DFT results

HfFeAl5 [P4/mmm], at 10 GPa
functional: HSE12
average DOS within approximately ±0.2 eV of the Fermi level: 0.249 states/eV per atom

Ti₅Al [P6̄2m, hexagonal]
functional: DFT (LDA)
average DOS within approximately ±0.2 eV of the Fermi level: 0.928 states/eV per atom

TiRu₅Al₄ [P4/mmm, tetragonal], under 5 GPa
functional: DFT (r2SCAN)
average DOS within approximately ±0.2 eV of the Fermi level: 0.696 states/eV per atom

ordered Mg₀.₅Zn₀.₅Pt₃ [Fm3̄m, cubic], -2.4% (111) biaxial strain
functional: DFT (PBEsol)
average DOS within approximately ±0.2 eV of the Fermi level: 0.831 states/eV per atom
elastic strain energy: 25.32 meV atom⁻¹
⟨σ∥⟩ (tension positive): -12.21 GPa